{"compound": "Ru4 cluster adsorbed on clean TiC(100)", "system": "lowest total energy among the structures sampled, no cluster-surface reaction", "method": "r²SCAN+rVV10", "remark": "this method missed its lab check; a much lower form may have been missed", "binding energy per atom relative to isolated adatoms (positive = bound) [eV]": 0.96, "E/atom above the bulk metal [eV]": 1.42, "E_bind per atom, free-atom reference (positive = stable) [eV]": 5.26, "fragmentation energy into adsorbed clusters of 2 and 2 atoms [eV]": 2.28}
{"compound": "amorphous SiOₓ with x = 1.75 (modelled as Si40O70)", "system": "reaction Si-Si + HF → Si-F + H-Si of one molecule with one Si-Si bond, at one 2.35 Å bond picked for a low product, with the attacked Si bonded to 3 O and 1 Si, and the leaving Si to 3 O and 1 Si at angles of 106°, 111° and 113° to the bond, at the transition state", "method": "r²SCAN+rVV10", "remark": "the glass is a bond-switching model; other bonds change too", "imaginary frequency (rest of the glass fixed) [cm^-1]": 890, "separation between the attacked Si and the departing Si [Å]": 2.63, "distance between the attacked Si and the F of the molecule [Å]": 2.10, "distance between the attacking molecule's fluorine and the transferring hydrogen [Å]": 1.24, "r(leaving Si···transferred H) [Å]": 1.74}
{"compound": "hydrogenated a-SiCN containing 39 atom % H (Si36N22C28H54 supercell)", "system": "reaction Si-CH3 + HCl → Si-Cl + CH4 of one molecule with one Si-CH3 bond, attack on Si (linked to 1 H, 3 C) with C leaving (linked to 3 H, 1 Si, at 105°/113°/114° to the breaking bond), for one representative linkage of 1.87 Å", "method": "PBE0-D3(BJ) on r²SCAN+rVV10 geometries", "remark": "the glass is a bond-switching model; the highest of 2 saddles; a higher saddle may lie on the way", "calculated gamma-point energy gap of the simulation cell at the TS geometry [eV]": 5.13}
{"compound": "Ru", "space_group": "Fm-3m, cubic", "system": "substitutional Te on the Ru site at the (111) intrinsic stacking fault", "method": "r²SCAN (VASP)", "remark": "this method missed its lab check; the reference site may not be converged", "Δγ per 1% of sites (dilute random solution estimate) [mJ/m²]": 45.5}
{"compound": "interstitial H in non-crystalline In-Ga oxide of metal ratio In:Ga = 3:1", "system": "S2 (180-atom structural model)", "method": "HSE06 hybrid DFT", "remark": "a learned potential made the glass; the activation energy is too high, to judge by measurements", "migration energy for long-range transport measured from the global-minimum site, charge state +1 [eV]": 1.25}
{"compound": "Si-I", "system": "B diffusing interstitially, path: the lowest for long-range travel, charge +1", "method": "DFT (PBEsol)", "remark": "a rival form or path lies close; the same calculation in r2SCAN missed its lab check", "migration volume (positive if pressure raises the barrier) [Å^3]": 19.6, "dE_m/dε for in-plane biaxial strain, (001) plane (ε > 0 in tension) [meV/%]": -138, "smallest signed change in migration barrier per unit tensile strain over all orientations, uniaxial stress along [110] [meV/%]": -96, "maximum strain derivative of the migration barrier over orientations, uniaxial stress along [110] (tensile strain positive) [meV/%]": -33}
{"compound": "gaseous [BCl2Br]2", "method": "PBE0-D3(BJ)", "dipole moment of the molecule, μ [D]": 0.04, "energy of the highest occupied molecular orbital [eV]": -8.66, "calculated HOMO-LUMO energy gap [eV]": 6.71, "zero-point vibrational correction [kJ/mol]": 38.5, "standard molar entropy at 298 K [J/(mol K)]": 471, "wavenumber of the strongest IR-active mode in the harmonic approximation [cm^-1]": 893}
{"compound": "β-Si3N4(0001) with surface densities of 6.0 nm⁻² for NH2 and 6.0 nm⁻² for NH", "system": "band of the antisymmetric N-H stretch of weakly hydrogen-bonded NH2 bonded to Si (2 modes per cell) at the reacting site before the step N-H* + SiMe2(NMe2)2 → N-SiMe2(NMe2)* + HNMe2, A_cell = 1.5 nm²", "method": "r²SCAN+rVV10", "remark": "such values missed their lab check in r2SCAN+rVV10", "intensity-weighted mean harmonic frequency [cm^-1]": 3600, "harmonic wavenumber after deuteration (H → D) [cm^-1]": 2654}